Formula; Space group; Functional; Formation energy [eV/atom]
RhNi7; Fm-3m; PET-OMat-S (machine-learned potential); 0.02
IrMnNiTa; Pmmm, orthorhombic; PET-OMat-S (machine-learned potential); -0.40